Calculated properties

DFT-LDA predicts that WSnF5 [C2/c] has a shear modulus (Hill average) of 23.23 GPa, a Young's modulus (Hill average) of 60.02 GPa, a Poisson's ratio (Hill average) of 0.292, a longitudinal speed of sound in a polycrystal of 3.400 km/s, a transverse speed of sound in a polycrystal of 1.844 km/s and an elastic Debye temperature of 255.4 K.

HSE03 predicts that Re substituting for Al (4-fold site) in rhombohedral Al4C3 [R-3m] (1 in 28) has a calculated widest gap near the Fermi level of 1.004 eV and a calculated gap between filled and empty levels of 0.984 eV. When undoped Al4C3 (R-3m) is measured, the band gap is 2.0 eV (approximate value).

vdW-DF gives the (0001) face of rhombohedral Ti2Pd2Sn [No. 166] (film 9.5 angstroms in thickness) (remark: doubtful: it includes the strain energy of another functional's geometry) a surface energy of 1.59 J/m².

SevenNet-0 (machine-learned potential) predicts that TaPtNiCu [I-4m2] has a shear modulus (Hill average) of 33.54 GPa, a Young's modulus (Hill average) of 95.02 GPa, an elastic constant C11 of 208.0 GPa, an elastic constant C12 of 170.7 GPa, an elastic constant C13 of 175.8 GPa and an elastic constant C33 of 267.0 GPa.

optPBE-vdW gives brannerite-type UTi2O6 a largest spin moment on one atom of 1.669 μB.

r2SCAN meta-GGA predicts that lead substituting for silver (Pb_Ag) (site 2 of 2) in triclinic Ba2Ag2Se3 [No. 2] (1/8 substitution) has a substitution energy of 1.06 eV.

r2SCAN meta-GGA gives tetragonal Cs2Rb2OBr2 [No. 139] a volume of 39.2 Å³ per atom.

WC predicts that a (10-10) film of TiTaAl (ca. 8 Å thick, outermost aluminum exchanged for indium) has a density of states within about 0.2 eV of the Fermi level of 0.894 states/eV per atom.